Simulation summary

[r²SCAN] NaTaS2 (space group P63/mmc, No. 194): density = 6.33 g/cm³, energy above competing phases = 9 meV/atom, cohesive energy = 5.10 eV/atom
[r2SCAN+U] KCr2F6 (space group P21/c, No. 14): density = 3.38 g/cm³, energy above competing phases = 1 meV/atom
[HSE] KPbNbTcO6 (space group F-43m, No. 216): density = 7.04 g/cm³
[r2SCAN+D4] Y2CI2 (space group R-3m): density = 5.40 g/cm³, energy above competing phases = -11 meV/atom
[r²SCAN] Cs2YbHgF6 (space group Fm-3m, No. 225): density = 6.10 g/cm³, energy above competing phases = 119 meV/atom, cohesive energy = 3.92 eV/atom
[r²SCAN] Cs4CoO2Te (space group Cmmm, No. 65): density = 3.54 g/cm³, cohesive energy = 3.18 eV/atom
[r²SCAN] LiBeBO3 (space group Cc, No. 9): density = 2.65 g/cm³, energy above competing phases = 20 meV/atom, cohesive energy = 6.03 eV/atom
[r2SCAN+U] K3CoO2 (space group P42/mnm): density = 2.69 g/cm³
[r²SCAN] KCuF4 (space group I4/mcm, No. 140): density = 3.23 g/cm³, energy above competing phases = 34 meV/atom, cohesive energy = 3.53 eV/atom
[r²SCAN] Li2YTl (space group Fm-3m, No. 225): density = 6.44 g/cm³, energy above competing phases = -7 meV/atom, cohesive energy = 2.66 eV/atom, states at Fermi level = 0.20 per eV per atom
[r²SCAN] LiAg3O2 (space group Ibam): density = 7.18 g/cm³, energy above competing phases = -26 meV/atom, cohesive energy = 3.31 eV/atom; vs measured: density 7.04 g/cm³
[r²SCAN] W6Ni3Si4 (space group C2/m, No. 12): density = 13.72 g/cm³, energy above competing phases = 53 meV/atom, cohesive energy = 6.46 eV/atom, states at Fermi level = 0.54 per eV per atom
[r2SCAN+rVV10] CuFeO(AsO4) (space group C2/c): density = 4.88 g/cm³, energy above competing phases = 51 meV/atom, cohesive energy = 4.59 eV/atom
[r²SCAN] RbBa2Ta3O10 (space group I4mm, No. 107): density = 7.29 g/cm³, energy above competing phases = 40 meV/atom, cohesive energy = 6.69 eV/atom
[GGA-PBE] MoRe (space group Pm-3m, No. 221): density = 15.20 g/cm³, energy above competing phases = 107 meV/atom, cohesive energy = 6.98 eV/atom, states at Fermi level = 0.98 per eV per atom
[r²SCAN] Gd2Co3Ru3B4 (space group P6/mmm, No. 191): density = 9.65 g/cm³, energy above competing phases = 84 meV/atom, cohesive energy = 5.87 eV/atom, states at Fermi level = 0.37 per eV per atom
[r2SCAN+U+rVV10] Ca2MnO4 (dicalcium manganate) (space group I4/mmm, No. 139): density = 4.14 g/cm³, energy above competing phases = 7 meV/atom; vs measured: density 4.067 g/cm³ (K2NiF4 type, powder, 298 K, from measured lattice constants, X-ray density)
[r²SCAN] BaOs2O6 (space group P-31m, No. 162): density = 7.43 g/cm³, energy above competing phases = 33 meV/atom, cohesive energy = 5.59 eV/atom
[GGA-PBE] GdNi3 (space group R-3m, No. 166): density = 9.44 g/cm³, energy above competing phases = -6 meV/atom, cohesive energy = 4.87 eV/atom, states at Fermi level = 1.12 per eV per atom
[r2SCAN+rVV10] Sr3PF3 (space group Pm-3m): density = 3.31 g/cm³, energy above competing phases = 384 meV/atom, cohesive energy = 4.55 eV/atom
[r2SCAN+D4] Hg4O2BrF (space group C2, No. 5): density = 9.64 g/cm³, energy above competing phases = 32 meV/atom
[r²SCAN] RbCuNpS3 (space group Cmcm, No. 63): density = 5.33 g/cm³, energy above competing phases = -117 meV/atom, cohesive energy = 4.53 eV/atom
[GGA-PBE] Ce2Al7Sb10 (space group P-4m2): density = 5.00 g/cm³, energy above competing phases = 34 meV/atom, cohesive energy = 3.47 eV/atom, states at Fermi level = 1.00 per eV per atom
[r2SCAN+U] MgNi2TeO6 (space group R3): density = 5.78 g/cm³, energy above competing phases = -9 meV/atom